First-principles data

Calculations on a vanadium atom occupying a Hf lattice site in hafnon (HfSiO4) (25% V substitution) with SOGGA yield a total spin moment per cell of 1 μB and a largest atomic spin magnetic moment of 0.996 μB.
With WC, we obtain for C_N (site 6 of 6) in BaWN3 (P1, #1) (16.7% C substitution) (remark: doubtful: the moment doesn't fit the electron count, so bands are partly filled on this k-mesh) a total spin moment per cell of 0.781 μB and a largest atomic spin magnetic moment of 0.199 μB.
Calculations on As_S (site 2 of 3) in MgS (P63mc, #186) (on 1 of 24 sublattice sites) with PBEsol (remark: doubtful: the moment doesn't fit the electron count, so bands are partly filled on this k-mesh) yield a total spin moment per cell of 0.780 μB and a largest atomic spin magnetic moment of 0.250 μB.
Calculations on V_S (q = 0) in GdSF (P4/nmm, #129) (simulation box of 24 atoms) with r²SCAN (remark: doubtful) yield a total spin moment per cell of 56.81 μB and a largest atomic spin magnetic moment of 6.979 μB.
Calculations on Cu_Sn in ilmenite CdSnO3 (R-3, #148) (on 1 of 8 sublattice sites) with PBEsol+U yield a total spin moment per cell of 1.004 μB and a largest atomic spin magnetic moment of 0.702 μB.
With r²SCAN, we obtain for Bi_Se in ordered Hg0.5Zn0.5S0.75Se0.25 (Cm, #8) (on 1 of 4 sublattice sites) (remark: doubtful: the moment doesn't fit the electron count, so bands are partly filled on this k-mesh) a total spin moment per cell of 0.778 μB and a largest atomic spin magnetic moment of 0.188 μB.
With PBEsol+U, we obtain for Mo_Sn in stannite Cu2ZnSnSe4 (on 1 of 5 sublattice sites) a total spin moment per cell of 1.928 μB and a largest atomic spin magnetic moment of 1.445 μB.
With r²SCAN, we obtain for Cr_Si in rutile-type SiO2 (on 1 of 16 sublattice sites) a total spin moment per cell of 2 μB and a largest atomic spin magnetic moment of 1.780 μB.
Calculations on Sb_Mg in MgZn2WN4 (I-42m, #121) (on 1 of 5 sublattice sites) with r2SCAN+rVV10 yield a total spin moment per cell of 1 μB and a largest atomic spin magnetic moment of 0.164 μB.
Calculations on V_Cu (q = 0) in CuInCl4 (I-4, #82) (simulation box of 30 atoms) with r²SCAN yield a total spin moment per cell of 1 μB and a largest atomic spin magnetic moment of 0.203 μB.
Calculations on W substituting for In in InN (F-43m) (1 in 27) with PBEsol (remark: doubtful) yield a total spin moment per cell of 0.287 μB and a largest atomic spin magnetic moment of 0.059 μB.
Calculations on F_O (site 1 of 3) in IrS2O8 (C2/m, #12) (on 1 of 24 sublattice sites) with r2SCAN+D3(BJ) yield a total spin moment per cell of 2 μB and a largest atomic spin magnetic moment of 0.421 μB.
With PBEsol, we obtain for Al_Sn in WSnO4 (P213, #198) (on 1 of 4 sublattice sites) a total spin moment per cell of 0.999 μB and a largest atomic spin magnetic moment of 0.208 μB.
With PBEsol, we obtain for V_Y (q = 0) (site 2 of 3) in ordered Y3Sc0.5Al0.5N4 (R-3m, #166) (simulation box of 48 atoms) (remark: doubtful: the moment doesn't fit the electron count, so bands are partly filled on this k-mesh) a total spin moment per cell of 1.875 μB and a largest atomic spin magnetic moment of 0.240 μB.
With r2SCAN+D3(BJ), we obtain for Sn_Sb (8-fold site) in Cs6AlSb3 (P21/m, #11) (on 1 of 12 sublattice sites) a total spin moment per cell of 1 μB and a largest atomic spin magnetic moment of 0.229 μB.
With LDA, we obtain for V_C (q = 0) (next to 2 C) in C3Se2Cl4 (P21/m, #11) (simulation box of 36 atoms) a total spin moment per cell of 0.000 μB and a largest atomic spin magnetic moment of 0.000 μB.
Calculations on Ge_Al (next to 3 P and 1 Sb) in ordered Ga0.5Al0.5P0.75Sb0.25 (P3m1, #156) (25% Ge substitution) with r²SCAN (remark: doubtful) yield a total spin moment per cell of 0.281 μB and a largest atomic spin magnetic moment of 0.098 μB.
With r2SCAN+rVV10, we obtain for a neutral Zn-on-Sc antisite in ScZnCrO4 (Imma) (28-atom cell) (remark: doubtful: the moment doesn't fit the electron count, so bands are partly filled on this k-mesh) a total spin moment per cell of 0.541 μB and a largest atomic spin magnetic moment of 2.457 μB.
Calculations on Se substituting for Cl in CdSnSCl2 (Cmcm) (1 in 12) with rVV10 yield a total spin moment per cell of 1 μB and a largest atomic spin magnetic moment of 0.285 μB.
Calculations on Bi_Se (site 1 of 4) in Zn3Al2Se6 (R3, #146) (on 1 of 24 sublattice sites) with LDA (remark: doubtful) yield a total spin moment per cell of 0.237 μB and a largest atomic spin magnetic moment of 0.091 μB.
Calculations on He_i (q = 0) in CuFeBr2I2 (C2, #5) (simulation box of 30 atoms) with r²SCAN (remark: not the ground state) yield a total spin moment per cell of 25 μB and a largest atomic spin magnetic moment of 3.695 μB.
Calculations on Cl_N in B1 AlN (12.5% Cl substitution) with HSE06 (remark: doubtful) yield a total spin moment per cell of 0.074 μB.
Calculations on Br_Te in Ca2TeCl2 (P-3m1, #164) (on 1 of 6 sublattice sites) with r²SCAN (remark: doubtful) yield a total spin moment per cell of 1 μB.
Calculations on a vanadium atom occupying a Mo lattice site in La2MoO6 (P21/c, #14) (on 1 of 4 sublattice sites) with r²SCAN yield a total spin moment per cell of 1 μB and a largest atomic spin magnetic moment of 0.284 μB.
With mBJ, we obtain for Sn substituting for Sb in In2AlP2Sb (Cm) (1 in 5) (remark: doubtful) a total spin moment per cell of 0.500 μB and a largest atomic spin magnetic moment of 0.166 μB.
Calculations on Ga_As (q = 0) in ordered Ga0.75Al0.25P0.5As0.5 (Cmm2, #35) (simulation box of 32 atoms) with mBEEF (remark: doubtful: the moment doesn't fit the electron count, so bands are partly filled on this k-mesh) yield a total spin moment per cell of 1.245 μB and a largest atomic spin magnetic moment of 0.215 μB.
With BLYP, we obtain for Ni substituting for Si in tetragonal SiS2 (I-42d) (1 in 8) a total spin moment per cell of 2.001 μB and a largest atomic spin magnetic moment of 0.804 μB.
With LDA, we obtain for V_As (q = 0) (site 6 of 6) in ordered Ga0.375Al0.625As (Cm, #8) (simulation box of 32 atoms) (remark: doubtful: the moment doesn't fit the electron count, so bands are partly filled on this k-mesh) a total spin moment per cell of 0.524 μB and a largest atomic spin magnetic moment of 0.040 μB.
With PBEsol, we obtain for V_Cu (q = 0) in Ba2CuBiO6 (I4/mmm, #139) (simulation box of 40 atoms) (remark: doubtful) a total spin moment per cell of 0.482 μB and a largest atomic spin magnetic moment of 0.081 μB.
With r²SCAN, we obtain for Cd substituting for Lu in zircon-type LuVO4 (I41/amd) (1 in 8) a total spin moment per cell of 1 μB and a largest atomic spin magnetic moment of 0.067 μB.
With LDA, we obtain for Bi substituting for Mn (site 1 of 2) in Cs2Mn3Se4 (Ibam) (1 in 12) (remark: not the ground state) a total spin moment per cell of 54 μB and a largest atomic spin magnetic moment of 4.761 μB.
Calculations on Y_Mg in wurtzite MgTe (P63mc, #186) (on 1 of 24 sublattice sites) with r2SCAN+D3(BJ) yield a total spin moment per cell of 1 μB and a largest atomic spin magnetic moment of 0.411 μB.